Crystal  Method  Electrons per atom (filled shells, Cu 3d)  Band centre from the valence band top (filled shells, Cu 3d) [eV]  Electrons per atom (filled shells, Cd 4d)  Band centre from the valence band top (filled shells, Cd 4d) [eV]  Electrons per atom (filled shells, Si 3p)  Electrons per atom (filled shells, S 3p)
wurtzite-stannite Cu2CdSiS4  r²SCAN  9.8  -1.68  10  -9.03  2.2  4.9